Formula & Case & Functional & Remark & ¹⁷O quadrupolar coupling constant C_Q [MHz] & EFG asymmetry parameter η \\
\hline
amorphous phase of InGaZnO$_4$ (270 K/ps quench) & O atom (bonded to 3 In; to 4 In without the defect; 3.50 Å from the defect) at interstitial H (charge -1; as H on metal; nearest metals Zn at 1.7 Å, In at 1.8 Å, Ga at 2.5 Å, Zn at 3.3 Å and Zn at 3.3 Å) & r2SCAN meta-GGA & such values missed their lab check; a learned potential made the glass; usually not the lowest form at this charge; the sign means little, as η is near 1 & -3.94 & 0.97 \\